formula, symmetry, method, crystallographic density D_x [g/cm³], decomposition energy ΔE_d (compound minus competing phases) [meV atom⁻¹], cohesive energy per atom [eV atom⁻¹]
LiGaTeS, "I212121, #24", r2SCAN, 4.01, 36, 3.34